V12Ga3Sn (Pmmm), neutral vanadium on the Ga site (site 1 of 2), 32-atom cell by HSE06 -> density of states N(E) averaged over approximately E_F ± 0.4 eV 0.900 states/eV per atom
Zr2Ta2MoC5 (Cm) by mBEEF -> density of states N(E) averaged over approximately E_F ± 0.4 eV 0.291 states/eV per atom
W2Pt6Cu3Ag (I4mm) by OFR2 -> density of states N(E) averaged over approximately E_F ± 0.4 eV 0.634 states/eV per atom
ScRhPt2 (P4/mmm), substitutional Ta on the Sc site (TaSc), 1 in 8 by HSE06 -> density of states N(E) averaged over approximately E_F ± 0.4 eV 0.556 states/eV per atom
Mg2Nb16C9 (C2/m), middle pair by PBEsol -> density of states N(E) averaged over approximately E_F ± 0.4 eV 0.535 states/eV per atom, energy of the pair relative to the two isolated defects -0.208 eV
TaW3N4 (Pmm2), neutral H at an interstitial site (H_i), 32-atom cell by r2SCAN -> density of states N(E) averaged over approximately E_F ± 0.4 eV 0.393 states/eV per atom
Ta4W3Ru (Pmmm), neutral Ta vacancy (VTa) (next to 8 W), 32-atom cell by r2SCAN -> density of states N(E) averaged over approximately E_F ± 0.4 eV 0.590 states/eV per atom
NiAs-type AlAs (P63/mmc) by OFR2 (remark: doubtful) -> density of states N(E) averaged over approximately E_F ± 0.4 eV 0.258 states/eV per atom
Nb6RuAu (Pm-3), neutral Au-on-Ru antisite, 32-atom cell by LDA -> density of states N(E) averaged over approximately E_F ± 0.4 eV 0.939 states/eV per atom
Sc2AgAl2 (P4/mbm), neutral Ag vacancy (VAg), 30-atom cell by LDA -> density of states N(E) averaged over approximately E_F ± 0.4 eV 0.752 states/eV per atom
Ti6In2N (P4/mmm), substitutional Sn on the Ti site (SnTi) (14-fold site), 16.7% Sn by HSE06 -> density of states N(E) averaged over approximately E_F ± 0.4 eV 0.676 states/eV per atom
CaZnSn (F-43m) by LDA -> density of states N(E) averaged over approximately E_F ± 0.4 eV 0.128 states/eV per atom
TiFe3C (Pm-3m), substitutional Hf on the Ti site (HfTi), 1 in 8 by r2SCAN+rVV10 -> density of states N(E) averaged over approximately E_F ± 0.4 eV 0.536 states/eV per atom
Hf2ZrTaSe8 (Pm) by HSE06+D3(BJ) -> density of states N(E) averaged over approximately E_F ± 0.4 eV 0.200 states/eV per atom
Ba2SrCr2O8 (R3m), neutral Cr vacancy (VCr) (site 2 of 2), 26-atom cell by v2-sregTM -> density of states N(E) averaged over approximately E_F ± 0.4 eV 0.443 states/eV per atom, degree of spin polarisation around E_F 26.25 %, total spin moment m_s of the cell 4.373 μ_B, highest spin magnetic moment among all atomic sites 0.776 μ_B
TiV8Mo3 (P3m1), Pb substituting for Mo (next to 3 Mo, 1 Ti and 12 V), 1 in 9 by HSE06 -> density of states N(E) averaged over approximately E_F ± 0.4 eV 0.571 states/eV per atom